## ferroselite (iron diselenide), external pressure of 8 GPa
HSE06 hybrid DFT results
theoretical smallest direct gap: 2.218 eV